Compound; Case; Method; Remark; E_bind vs. free atom (> 0 if bound) [eV]
single Re adatom on bare CoSi2(111), ending in a Si-Co-Si trilayer; no chemical reaction with the support; RPBE; the same calculation in r2SCAN+rVV10 missed its lab check; 6.40
lone Sb adatom on TiN(111) with F filling all the sites that the next N layer would occupy; no chemical reaction with the support; r2SCAN+rVV10; "this method missed its lab check; rests on an intact structure that is metastable against reacting with the surface; an idealized termination"; 0.15
individual Fe atom on an uncovered AlN(101̄0) substrate; no chemical reaction with the support; PBEsol; the same calculation in r2SCAN+rVV10 missed its lab check; 2.96
single Re adatom on α-cristobalite SiO2(101) with 2.4 OSiMe3 and 2.4 OH per nm²; no chemical reaction with the support; r2SCAN+rVV10; "this method missed its lab check; an atom lies within the surface; rests on an intact structure that is metastable against reacting with the surface"; 0.44